DFT results

NbSeTe (space group R3m), ultrathin sheet, 1 layer | r2SCAN+SOC | electronic density of states near the Fermi level (within about 0.2 eV): 0.965 states/eV per atom
Y₅SiSe₅ (space group C2/m), (100) slab, 18.2 Å film | r²SCAN | electronic density of states near the Fermi level (within about 0.2 eV): 0.299 states/eV per atom
FeMnYGe₂, (100) slab, about 8 Å thick, with Cr for the outermost Mn | HSE06 | electronic density of states near the Fermi level (within about 0.2 eV): 0.411 states/eV per atom | spin polarization near the Fermi level: 7.23 % | largest atomic spin magnetic moment: 3.525 Bohr magnetons
Y2ScRh3 (space group P4/mmm), (110) surface, 9.3 Å film | PBEsol | electronic density of states near the Fermi level (within about 0.2 eV): 0.656 states/eV per atom
AlTa₂C MAX phase (space group P6₃/mmc), (101̄0) slab, 13.3 Å film | r2SCAN+SOC | electronic density of states near the Fermi level (within about 0.2 eV): 0.416 states/eV per atom
Ag₄LaBa₃ (space group P4/mmm), (110) slab, 8.3 Å film | PBEsol | electronic density of states near the Fermi level (within about 0.2 eV): 0.997 states/eV per atom
MoTa₅ (space group P4/mmm) | HSE06 | electronic density of states near the Fermi level (within about 0.2 eV): 0.941 states/eV per atom
Pd₃Mg₂Sb, (112̄0) slab, about 9 Å thick (on the ordered crystal's own axes), with Cd for the outermost Mg | r²SCAN | electronic density of states near the Fermi level (within about 0.2 eV): 0.348 states/eV per atom
Ir₃Ba₂O₈ (space group C2/m), (110) slab, 11.1 Å film | SG4 | electronic density of states near the Fermi level (within about 0.2 eV): 0.524 states/eV per atom
Cu₂Au₄Ba₃ (space group C2/m), (010) slab, 9.2 Å film | r²SCAN | electronic density of states near the Fermi level (within about 0.2 eV): 0.333 states/eV per atom
Nb₂B₃ (space group Cmcm), (001) slab, 6.2 Å film | HSE12s | electronic density of states near the Fermi level (within about 0.2 eV): 0.284 states/eV per atom
HfZrGa2 (space group I41md) | TM | electronic density of states near the Fermi level (within about 0.2 eV): 0.492 states/eV per atom